DFT results

Crystal	Space group	System	Functional	Remark	Specific surface energy [J/m2]
CsNaPo	P4/nmm	(100) surface, 10.7 Å film	r²SCAN	-	0.27
Ge1 Mo1 Si3 W1	Cmcm, orthorhombic	(010)-oriented surface, 4.0 Å film	HISS	doubtful: it includes the strain energy of another functional's geometry	2.51
Al6 Cu3 Mn1	P3m1, trigonal	(11-20)-oriented surface, 8.2 Å film	MACE-MPA-0 (machine-learned potential)	-	1.18
Co2 Fe2 Mn3	R-3m, rhombohedral	(11-20)-oriented surface, 4.8 Å film	HSE06	doubtful: it includes the strain energy of another functional's geometry	2.97
Cr1 Ga5 Ti6	Immm, orthorhombic	(001)-oriented surface, 6.0 Å film	r²SCAN	doubtful	1.43
In3 Ir2	P-3m1, trigonal	(0001)-oriented surface, 16.5 Å film	HISS	doubtful: it includes the strain energy of another functional's geometry	1.21
Ga1 Mg1 Pd1	Pnma, orthorhombic	(010)-oriented surface, 6.3 Å film	r²SCAN	-	1.17
Ru5 Ta4 Zn1	P4/mmm, tetragonal	(110)-oriented surface, 6.7 Å film	HSE12	doubtful: it includes the strain energy of another functional's geometry	2.49
Ba2 Lu1 O6 W1	Fm-3m, cubic	(110)-oriented surface, 11.7 Å film	HISS	doubtful: it includes the strain energy of another functional's geometry	1.16
Al1 C2 Ru1 Zr4	P-6m2, hexagonal	(11-20)-oriented surface, 4.9 Å film	HSE06	doubtful: it includes the strain energy of another functional's geometry	2.22
Mg1 Rh2 Zn2	P4/mbm, tetragonal	(100)-oriented surface, 3.4 Å film	r2SCAN+SOC	-	1.42
Ni1 P1 Zr4	P4/mcc, tetragonal	(101)-oriented surface, 6.1 Å film	PBEsol	-	1.93
KCdSbCl6	P312	(11-20) surface, 3.4 Å film	PBEsol	-	0.20
Hf1 Si1 Ta1	I4/mmm, tetragonal	(001)-oriented surface, 7.2 Å film	r²SCAN	-	1.99
Ti3TaIn2	P4/mmm	(110) surface, 9.3 Å film	PET-OMat-S (machine-learned potential)	-	1.52
Cu1 Nb5	P4/mmm, tetragonal	(110)-oriented surface, 9.3 Å film	HSE06	doubtful: it includes the strain energy of another functional's geometry	2.32
Hf3Ir3GaGe2	P-62m	(10-10) surface, 5.6 Å film	r²SCAN	-	2.58
RbInPo	Cmcm	(001) surface, 5.5 Å film	PBEsol	-	0.27
BeTl2GeTe4	I-42m	(001) surface, 16.4 Å film	PBEsol	-	0.56
Ca1 Ga2 Pt2	P4/nmm, tetragonal	(100)-oriented surface, 8.2 Å film	HSE06	doubtful: it includes the strain energy of another functional's geometry	1.11
Al6 Co1 Cu3	P3m1, trigonal	(11-20)-oriented surface, 6.1 Å film	HISS	doubtful: it includes the strain energy of another functional's geometry	1.52
Nb1 Ta2	I4/mmm, tetragonal	(100)-oriented surface, 11.5 Å film	r2SCAN+SOC	doubtful: it includes the strain energy of another functional's geometry	2.67
Pb4CdTe5	C2/m	(100) surface, 11.6 Å film	PBEsol	-	0.46
Cu1 Ga1 Zr1	P-6m2, hexagonal	(11-20)-oriented surface, 10.4 Å film	PBEsol	-	2.10